Compound; Symmetry; Case; Method; Result
Pt9Pd2Ru; P4/mmm; -; r2SCAN; (Vxx − Vyy)/Vzz at the Ru site 0.16
PuCeH4; P4/mmm; -; r2SCAN; (Vxx − Vyy)/Vzz at the H site 0.71
PtNiMnTa; Pmmm; -; r2SCAN; (Vxx − Vyy)/Vzz at the Ni site 0.08
Au2Ag4Pd; Cmmm; -; r2SCAN; "(Vxx − Vyy)/Vzz at the Pd site 0.40; Au-site Vzz 15.9 ×10²¹ V/m²; (Vxx − Vyy)/Vzz at the Au site 0.27"
RbLiHg2F8; P-1; -; r2SCAN; (Vxx − Vyy)/Vzz at the Li site 0.84
OsCoSrO6; P312; -; r2SCAN+U; (Vxx − Vyy)/Vzz at the Co site 0.36
IrRh6Cr; P4/mmm; -; r2SCAN; "(Vxx − Vyy)/Vzz at the Cr site 0.07; Ir-site Vzz 4.33 ×10²¹ V/m²; (Vxx − Vyy)/Vzz at the Ir site 0.10"
In6Pt5Y7Ge3; P-6; -; r2SCAN; (Vxx − Vyy)/Vzz at the Ge site 0.24
IrScBi2O8; Cmmm; -; r2SCAN; (Vxx − Vyy)/Vzz at the Bi site 0.00
AgIrS2O8; C2/m; -; r2SCAN; (Vxx − Vyy)/Vzz at the S site 0.19
IrRuMn2Ti2Si2; P-4m2; -; r2SCAN; "(Vxx − Vyy)/Vzz at the Ir site 0.00; Ir quadrupolar coupling constant CQ (absolute value) 5.46 MHz; maximum iridium nuclear quadrupole resonance (NQR) frequency 2.73 MHz"
PtLaCaSi3; Fmmm; -; r2SCAN; (Vxx − Vyy)/Vzz at the La site 0.10
Pt2Co; I4_1/amd; -; r2SCAN; (Vxx − Vyy)/Vzz at the Co site 0.11
C6H4BrHgNO2; C2/c; -; r2SCAN+rVV10; "(Vxx − Vyy)/Vzz at the N site 0.17; Hg-site Vzz -20.4 ×10²¹ V/m²; (Vxx − Vyy)/Vzz at the Hg site 0.53"
Al2La5As; I4/mcm; -; r2SCAN; (Vxx − Vyy)/Vzz at the Al site 0.13
CuLa5; P4/mmm; -; r2SCAN; (Vxx − Vyy)/Vzz at the Cu site 0.00
RuOF; P4_12_12; 99Ru Mössbauer spectrum; r2SCAN; (Vxx − Vyy)/Vzz at the Ru site 0.44
AlPtTa2; Immm; -; r2SCAN; "(Vxx − Vyy)/Vzz at the Ta site 0.06; Pt-site Vzz 27.6 ×10²¹ V/m²; (Vxx − Vyy)/Vzz at the Pt site 0.81"
HgLa2O2S2; P4_2/nmc; -; r2SCAN; "(Vxx − Vyy)/Vzz at the La site 0.02; Hg-site Vzz -5.59 ×10²¹ V/m²; (Vxx − Vyy)/Vzz at the Hg site 0.00"
Pt2PdPu; P4/mmm; -; r2SCAN; "(Vxx − Vyy)/Vzz at the Pd site 0.09; Pt-site Vzz -18.8 ×10²¹ V/m²; (Vxx − Vyy)/Vzz at the Pt site 0.34"
Pt3Co; C2/m; -; r2SCAN; (Vxx − Vyy)/Vzz at the Co site 0.23
AuAgCu; P2_1/m; -; r2SCAN; (Vxx − Vyy)/Vzz at the Ag site 0.07
TaNbAu; P21/m; -; r2SCAN; (Vxx − Vyy)/Vzz at the Nb site 0.10
In2SnTe2; C2/m; 119Sn Mössbauer spectrum; r2SCAN+rVV10; (Vxx − Vyy)/Vzz at the Sn site 0.18